Calculated properties

[optB88-vdW on rev-vdW-DF2 geometries] bare Al(111) substrate, ordered monolayer of the amine C12H27N (R-NH2 → RNH2*, R = dodecyl) (remark: this kind of calculation missed its lab check): packing density with the lowest energy per molecule (out of 3.63, 4.15 and 4.84) = 3.63 molecules/nm²
[HSE] wurtzite AlN, complex of oxygen at the nitrogen position and zirconium at the aluminum position, charge -1, spin 1/2, about Cs symmetry, nucleus: O with 3 Al at 1.78 to 1.96 Å and 1 Zr at 2.11 Å, part of the defect, 2.11 Å from the atom with the most spin: principal ¹⁷O hyperfine value (smallest in size) = 2.53 MHz, principal ¹⁷O hyperfine value (middle in size) = 6.26 MHz, principal ¹⁷O hyperfine value (largest in size) = 8.80 MHz, core-polarization part of the isotropic ¹⁷O hyperfine coupling = -0.12 MHz
[DD-RSH-CAM] Al8SbAs7 (space group F-43m), B on As's site, an ordered alloy, on the 4b site with 4 Al neighbours at a mean 2.48 Å: distance from the B atom to its nearest neighbour, Al (charge -1) = 2.10 Å, displacement of the B atom from the lattice site (charge -1) = 0.01 Å, distance from the B atom to its nearest neighbour, Al (charge -2) = 2.10 Å, displacement of the B atom from the lattice site (charge -2) = 0.02 Å
[r²SCAN] wurtzite-type GaN with gadolinium substituted on 33.3% of the cation sites, (0001) thin film, in-plane biaxial strain +3%, one Ga32Gd16N48 quasirandom supercell, homogeneous ferroelectric switching along the path through the planar h-BN-like configuration (remark: the same calculation in r2SCAN+rVV10 missed its lab check; real films switch at far lower fields): intrinsic coercive field from the path's steepest slope (forward) = 23.6 MV/cm, intrinsic coercive field from the path's steepest slope (backward) = 24.0 MV/cm
[one-shot HSE06 on r²SCAN+rVV10 orbitals and geometries] isolated slab with 6 metal-atom layers built from bulk ferroelectric Pca21 Hf0.5Zr0.5O2 in the (111) orientation, P ∥ c, Hf/Zr layer-ordered, 1×2 supercell, passivated by 2 OH⁻ on the +P face and 2 H⁺ on the −P face, 2 Y_Hf + 1 V_O per 91 Å², dopants in the top cation layer of the +P face (remark: the same calculation in r2SCAN+rVV10 missed its lab check; includes a lasting rearrangement of the host): segregation energy from the film's middle (negative if favorable) = -1.744 eV per Y
[r²SCAN on HSE06 geometries] cubic Y2O3 (space group Ia-3), complex of a vacant yttrium site and interstitial hydrogen, charge -1, spin 1/2, on the Y site with 6 O at a mean 2.28 Å, about C1 symmetry, nucleus: O with 3 Y at 2.29 to 2.39 Å, with the most spin (remark: this charge is never the stable one): quadrupole coupling eQVzz/h of ¹⁷O = -13.5 MHz, net spin on the atom (in its Voronoi cell) = 0.783 electrons
[RPBE on rescaled r²SCAN geometries] Zr (space group P63/mmc), interstitial boron, in 1 bar B2H6 + 1 bar H2, provided no compound precipitates (remark: the same calculation in r2SCAN missed its lab check on heats of solution; beyond the dilute limit, so only a formal value): log10 of the solubility in B atoms per host atom (100 °C) = 13.8, log10 of the solubility in B atoms per host atom (400 °C) = 10.0, log10 of the solubility in B atoms per host atom (800 °C) = 8.3
[r²SCAN on HSE06 geometries] β-Ga2O3 (space group C2/m), technetium at the gallium position, charge +2, spin 1, on the Ga site with 6 O at a mean 2.00 Å, about C1 symmetry, nucleus: Ga with 4 O at 1.82 to 1.87 Å, 3.39 Å from the atom with the most spin: quadrupole coupling eQVzz/h of ⁶⁹Ga = 20.4 MHz, net spin on the atom (in its Voronoi cell) = 0.007 electrons
[PBEsol on r²SCAN geometries] V2N (space group P-31m), gallium at the vanadium position (remark: not checked against measurements): solution energy (against bulk Ga and bulk V) = 2.68 eV
[harmonic transition-state theory on optB88-vdW//rev-vdW-DF2] surface reaction CH3OH_ads → CH2OH_ads + H_ads on Rh(111) with 11.9 × 10¹⁴ cm⁻² of preadsorbed O, surface cell area 1.01 nm² (remark: the same calculation in rev-vdW-DF2 missed its lab check on clean surfaces' barriers; the layer rearranges into a higher form than its reference, and a lower one may exist; the barrier may be too high, as the path starts above the reactants' lowest state): log10 of the backward rate constant in s⁻¹ (300 °C, per site at unit coverages) = 10.8
[RPBE//rev-vdW-DF2] reaction Al(N(CH3)2)* → Al* + N(CH3)2* on Al/Rh-terminated RhAl(110) precovered with 4.0 Cl per nm², surface cell area 1.01 nm² (remark: the layer rearranges into a higher form than its reference, and a lower one may exist; an adsorbed state may be short-lived; the barrier may be too high, as the path starts above the reactants' lowest state): reverse activation barrier from the separately adsorbed products = 0.40 eV
[HSE06//r²SCAN+rVV10] hydroxylated α-Al2O3(1-102), with 4.1 terminal OH and 4.1 bridging OH per nm², after replacing 5.8 OH per nm² by Br, removal of one surface atom as AlBr3(g), 1.22 nm² surface cell (remark: not checked against measurements; a rebuilt layer, which a real surface needn't reach; an upper bound; the starting surface has a lower form): removal energy (at the easiest site found, with any ligands taken from the surface) = 3.07 eV
[r²SCAN] phosphorus atom replacing iridium at the Σ3 [1-10](111) symmetric tilt grain boundary in IrAl of CsCl type, one segregated atom for every 0.62 nm² of boundary (remark: not checked against measurements; the fracture surfaces are metastable; the host has moments that may be an artifact): Rice-Wang change in the work of separation per solute atom (negative if embrittling) (solute left where the cleavage finds it) = -1.96 eV, change in the work of separation per area (solute left where the cleavage finds it) = -0.51 J/m²
[PBEsol ΔSCF on r²SCAN+rVV10 geometries] clean anatase TiO2(101), C atom (bonded to 3 H and Si; one of 3 alike) of intact adsorbed SiHMe3, coverage 0.86 × 10¹⁴ cm⁻² (remark: its lab check passed, but had no case like this): core-level C 1s binding energy (from the vacuum level of the adsorbate-free surface, calibrated to one measured line) = 289.67 eV
[rev-vdW-DF2] the reaction Ru(PhEt)(chd)* → Ru(cyclo[CH2CHCHCHCHCH])(PhEt)* + H* on Ru(10-15) precovered with 5.9 NH per nm², 1.69 nm² cell, PhEt: ethylbenzene, chd: 1,3-cyclohexadiene (remark: this method missed its lab check on clean surfaces' barriers; a bond is so stretched that an adsorbate may be little more than its pieces; the layer rearranges into a higher form than its reference, and a lower one may exist; an adsorbate's ring lies on the surface, and has nearly left its metal; it may split as it lands; the barrier may be far too high, as the path may not begin at the reactant's lowest pose; the search may have missed a lower arrangement of the layer; the barrier may be too low, as DFT didn't follow the whole path): activation barrier from the adsorbed reactant = 0.64 eV
[r²SCAN with half a core hole] amorphous In-Zn oxide (In:Zn = 1:5), O atom (neighbours Zn at 1.94 Å (which has 4 O), Zn at 1.98 Å (4 O), Zn at 2.02 Å (5 O), In at 2.13 Å (5 O)), defect-free, quenched sample 2, 1 eV broadening, energy scale calibrated to ZnO's measured peak (remark: such values missed their lab check; a learned potential made the glass): onset of the O K-edge absorption (where the cross-section reaches 0.25 Mb) = 531.96 eV, centroid of the O K-edge absorption (over 528 to 548 eV) = 538.93 eV, peak energy of the O K-edge absorption (1st of 3 peaks) = 535.4 eV, peak energy of the O K-edge absorption (2nd of 3 peaks) = 538.6 eV, peak energy of the O K-edge absorption (3rd of 3 peaks) = 543.9 eV
[r²SCAN molecular dynamics] Si(100)-2×1 fully covered by H-Si-Si-H dimers, one impact of a neutral 50 eV Ar atom, impact at θ_i = 75°, aimed 1.61 Å off H lying 1.4 Å above the top and 0.75 Å off H lying 1.4 Å above the top, slab held at 0 K, depths counted downward from the highest host atom, negative above it (remark: one trajectory, not a mean): distance from the projectile to its nearest atom (at 25.9 fs) = 3.00 Å, distance from the projectile to its nearest atom (at 30.1 fs) = 2.48 Å, distance from the projectile to its nearest atom (at 64.7 fs) = 2.01 Å, distance from the projectile to its nearest atom (at 91.2 fs) = 1.93 Å, distance from the projectile to its nearest atom (at 96.9 fs) = 2.05 Å, distance from the projectile to its nearest atom (at 137.1 fs) = 2.75 Å
[rev-vdW-DF2] CH3CH2CH2CH3 adsorbed on Al/Cu-terminated η2-CuAl(001) (axes b < c < a) (remark: this method missed its lab check): adsorption energy (negative if bound) = -0.39 eV, formation energy (against CH4(g) and H2(g)) = 1.56 eV
[r²SCAN+rVV10] polar orthorhombic (Pca21) HfO2 with La on 6.25% of the cation sites and compensating vacancies on 1.56% of the O sites, (001)-oriented film at 0% biaxial strain, single Hf30La2O63 special quasirandom structure: mean Born effective charge of La = 4.29 e, mean Born effective charge of Hf = 5.18 e, mean Born effective charge of O = -2.60 e
[r²SCAN+rVV10] adsorbate-free Ni(111), reaction AlMe3 → AlMe2* + Me* (dissociative adsorption), 0.83 nm² surface cell: zero-point correction to the activation barrier (from the adsorbed state) = -0.01 eV, zero-point correction to the transition-state energy (relative to the separated reactants) = 0.02 eV, zero-point correction to the adsorption energy before reaction = 0.03 eV, zero-point correction to the reaction energy (from the separated reactants to the product) = -0.01 eV
[harmonic transition-state theory on r²SCAN+rVV10//rev-vdW-DF2] reaction Co(iPr-amd)2* → Co(iPr-amd)* + iPr-amd* on Si-terminated CoSi2(111) precovered with 2.0 N(CH3)2 per nm², 1.49 nm² cell, iPr-amd: N,N'-diisopropylacetamidinate (remark: the same calculation in rev-vdW-DF2 missed its lab check on clean surfaces' barriers; a lower path may have been missed; only an estimate, as no saddle converged; may be too fast, as any rise to the separated fragments isn't counted; may be bound too weakly, as this method favours another spin): log10 of the forward rate constant in s⁻¹ (200 °C) = 8.1, log10 of the forward rate constant in s⁻¹ (300 °C) = 8.4, log10 of the forward rate constant in s⁻¹ (400 °C) = 8.6, log10 of the reaction probability per collision from the gas (300 °C, if the layer doesn't block it) = -3.0
[r²SCAN] In-Ga-Zn oxide (amorphous, 2:3:1 metal atomic ratio), In atom (neighbours O at 2.11, 2.18, 2.18 and 2.20 Å; H at 1.79 Å; nearest metal Ga at 2.82 Å; 1.79 Å from the defect) at interstitial H (charge -1; as H on metal; nearest metals In at 1.8 Å, In at 2.1 Å, Ga at 2.7 Å, Ga at 2.8 Å and In at 3.2 Å) (remark: not checked against measurements; a learned potential made the glass; the structure isn't a minimum in HSE06; usually not the lowest form at this charge; includes a lasting rearrangement of the glass; without the cell's charged background, about 0.2 eV higher per unit of positive charge; with the core hole its sign may differ): initial-state In 1s binding-energy shift (relative to its element's mean in the defect-free film) = 0.54 eV, initial-state In 1s binding-energy shift (relative to the same atom without the defect) = -0.01 eV
[HSE06 on r²SCAN geometries] 1.4×10²¹ cm⁻³ Mg-doped InAlP2 (P-4m2 host, In-site dopant fraction 12.5%), ordered-alloy model without spin-orbit coupling, periodic arrangement of neutral dopant atoms, undoped bulk r2SCAN cell dimensions (remark: not checked against measurements): energy of the conduction valley at 0.21 of the way from Γ to Z relative to the band edge (undoped host) = 0.135 eV, change on doping in the energy of the conduction valley at 0.21 of the way from Γ to Z relative to the band edge = -0.014 eV, energy of the conduction valley at R relative to the band edge (undoped host) = 0.323 eV, change on doping in the energy of the conduction valley at R relative to the band edge = 0.058 eV
[transition-state theory with Eckart tunneling on CCSD(T)//ωB97X-D3(BJ)] gas-phase abstraction from SiHCl3 by atomic oxygen to form SiCl3 and OH (remark: this method's rates of abstraction were about tenfold off measurements): log10 of the rate constant in cm³ molecule⁻¹ s⁻¹ (100 °C, high-pressure limit) = -14.9, log10 of the rate constant in cm³ molecule⁻¹ s⁻¹ (200 °C, high-pressure limit) = -14.3, log10 of the rate constant in cm³ molecule⁻¹ s⁻¹ (300 °C, high-pressure limit) = -13.8, log10 of the rate constant in cm³ molecule⁻¹ s⁻¹ (400 °C, high-pressure limit) = -13.5
[RPBE] Mo (space group Im-3m), ordered alloy with Sn substituting for 1 of 16 Mo atoms, charge-neutral Mo15Sn cell with Pm-3m symmetry, uniaxial tensile loading along [100], all other stress components relaxed to zero: true tensile stress (at 15% tensile strain) = 20.2 GPa, true tensile stress (at 17.5% tensile strain) = 18.5 GPa
[r²SCAN molecular dynamics] AlSb (space group F-43m), Al primary knock-on atom (PKA), PKA coordinated by 4 Sb, 144-atom supercell, 0 K, recoil direction [-1 0.15 0.55], 46° from the direction to a bonded neighbor, impact parameter 1.2 Å with the Sb atom 5.0 Å ahead: farthest excursion of the struck atom (after a recoil of 6.91 eV) = 3.39 Å, farthest excursion of the struck atom (after a recoil of 8.29 eV) = 3.64 Å, farthest excursion of the struck atom (after a recoil of 9.95 eV) = 3.72 Å, farthest excursion of the struck atom (after a recoil of 11.9 eV) = 3.70 Å, farthest excursion of the struck atom (after a recoil of 14.3 eV) = 3.66 Å, farthest excursion of the struck atom (after a recoil of 17.2 eV) = 3.61 Å
[LC-ωPBE-D3(BJ)/SMD//B3LYP-D4] H3PO4-assisted hydrolysis of the Si–O bond in the SiO2 cluster model Si(OH)3-OSi(OSiH3)3 in aqueous solution, 3 additional explicit water molecules, 1 M etchant, associative pathway, not the lowest path found (remark: this method missed its lab check): Gibbs energy barrier at 25 °C (largest rise from the reactants or any minimum reached first) = 64.3 kJ/mol
[r²SCAN with half a core hole] In-Ga-Zn oxide (amorphous, 1:4:1 metal atomic ratio), O atom (neighbours Ga at 1.85 Å (which has 4 O), Ga at 1.85 Å (4 O), Ga at 1.92 Å (5 O)), no defects, quench #1, broadening = 1 eV, energy calibrated to expt. ZnO peak (remark: not checked against measurements; a learned potential made the glass): peak cross-section of the O K-edge absorption (the only peak) = 1.40 Mb
[r²SCAN+rVV10] non-crystalline Hf2Si2O5N2, reaction Si-O + HCl → Si-Cl + H-O of one molecule with one Si-O bond, one representative site, d(Si–O) = 1.67 Å, ∠Si–O–Si = 129°, attacked Si bound to 2 O + 2 N, leaving O to 2 Si (remark: a learned potential made the glass; other bonds change too): zero-point correction to the energy of the molecule beside the bond before it reacts (relative to the free gas and the empty glass) = 0.08 eV, zero-point correction to the reaction energy (from the free gas and the empty glass) = 0.16 eV
[HSE06 on r²SCAN geometries] amorphous indium zinc oxide with an atomic In:Zn ratio of 5:1, In atom (bonded to 4 O and 1 H; to 5 O without the defect; 2.10 Å from the defect) at an O vacancy holding one H (charge +1; as H on metal; the missing O was bonded to 4 In; nearest metals In at 2.1 Å, In at 2.2 Å, In at 2.2 Å, In at 2.4 Å and In at 3.8 Å) (remark: such values missed their lab check, which had only other elements; a learned potential made the glass; includes a lasting rearrangement of the glass): quadrupole coupling C_Q of ¹¹⁵In = 217 MHz
[LAK on r²SCAN geometries] amorphous gallium zinc oxide with an atomic Ga:Zn ratio of 5:1, O atom (bonded to 3 Ga; 2.39 Å from the defect) at interstitial H (charge +1; as a hydroxyl; nearest metals Ga at 2.3 Å, Ga at 2.4 Å, Ga at 2.7 Å, Ga at 2.9 Å and Ga at 3.1 Å) (remark: such values missed their lab check; a learned potential made the glass): quadrupole coupling C_Q of ¹⁷O = 5.64 MHz
[r²SCAN with semicore states] In-Ga-Zn oxide (amorphous, 1:3:6 metal atomic ratio), Zn atom (bonded to 4 O at 1.98 to 2.03 Å), sample 8, generated by quenching, no defect introduced (remark: such values missed their lab check; a learned potential made the glass): quadrupole coupling C_Q of ⁶⁷Zn = -15.8 MHz